{"compound": "Sn2TeSe6", "space_group": "C2/m", "system": "point defect Sb(Te), in the growth that favours it most", "method": "r2SCAN+rVV10 with HSE06 band edges", "defect formation energy of the +1 charge state for EF at the valence band edge [eV]": 0.18, "defect formation energy of the 0 charge state for EF at the valence band edge [eV]": 0.29, "defect formation energy of the -1 charge state for EF at the valence band edge [eV]": 0.51}
{"compound": "Pb2B2O5", "space_group": "P1", "system": "point defect V(O), site 1a at 0.9 0.43 0.41, in the growth that favours it most", "method": "r2SCAN with HSE06 band edges", "remark": "further charges may be stable", "defect formation energy of the +2 charge state for EF at the valence band edge [eV]": -3.62, "defect formation energy of the +1 charge state for EF at the valence band edge [eV]": -1.07, "defect formation energy of the 0 charge state for EF at the valence band edge [eV]": 1.28, "defect formation energy of the -1 charge state for EF at the valence band edge [eV]": 4.60, "defect formation energy of the -2 charge state for EF at the valence band edge [eV]": 7.91}
{"compound": "Ag2Zr(SeO3)2F2", "space_group": "Cmce", "system": "Cl on O's site, site 8f at 0 0.24 0.92, in equilibrium with the phases into which the crystal would decompose", "method": "r2SCAN with HSE06 band edges", "defect formation energy of the +1 charge state for EF at the valence band edge [eV]": -0.14, "defect formation energy of the 0 charge state for EF at the valence band edge [eV]": 1.22, "defect formation energy of the -1 charge state for EF at the valence band edge [eV]": 3.33, "defect formation energy of the -2 charge state for EF at the valence band edge [eV]": 7.46, "defect formation energy of the -3 charge state for EF at the valence band edge [eV]": 11.63}
{"compound": "Zn2As2O7", "space_group": "C2/c", "system": "N on O's site, site 8f at 0.13 0.5 0.77, in the growth that favours it most", "method": "r2SCAN with HSE06 band edges", "defect formation energy of the 0 charge state for EF at the valence band edge [eV]": 4.41, "defect formation energy of the -1 charge state for EF at the valence band edge [eV]": 6.25}
{"compound": "La4N2Se3", "space_group": "C2/c", "system": "La vacancy, site 8f at 0.16 0.42 0.57, in the growth that favours it most", "method": "r2SCAN+rVV10 with HSE06 band edges", "defect formation energy of the +3 charge state for EF at the valence band edge [eV]": 0.49, "defect formation energy of the +2 charge state for EF at the valence band edge [eV]": 1.43, "defect formation energy of the -1 charge state for EF at the valence band edge [eV]": 6.43, "defect formation energy of the -2 charge state for EF at the valence band edge [eV]": 7.59, "defect formation energy of the -3 charge state for EF at the valence band edge [eV]": 8.54}
{"compound": "Ag2HgGeS4", "space_group": "Pc", "system": "Hg vacancy, in the growth that favours it most", "method": "r2SCAN with HSE06 band edges", "defect formation energy of the +2 charge state for EF at the valence band edge [eV]": 0.93, "defect formation energy of the +1 charge state for EF at the valence band edge [eV]": 1.55, "defect formation energy of the -1 charge state for EF at the valence band edge [eV]": 2.34, "defect formation energy of the -2 charge state for EF at the valence band edge [eV]": 2.58}
{"compound": "B4C", "space_group": "Cm", "system": "point defect H(i), in the growth that favours it most", "method": "r2SCAN with HSE06 band edges", "defect formation energy of the +1 charge state for EF at the valence band edge [eV]": 0.52, "defect formation energy of the 0 charge state for EF at the valence band edge [eV]": 3.51, "defect formation energy of the -1 charge state for EF at the valence band edge [eV]": 5.23}
{"compound": "Pb2Te3", "space_group": "C2/c", "system": "point defect V(Te), site 8f at 0.17 0.4 0.43, in the growth that favours it most", "method": "r2SCAN+rVV10 with HSE06 band edges", "remark": "further charges may be stable", "defect formation energy of the 0 charge state for EF at the valence band edge [eV]": 0.55, "defect formation energy of the -2 charge state for EF at the valence band edge [eV]": 2.12}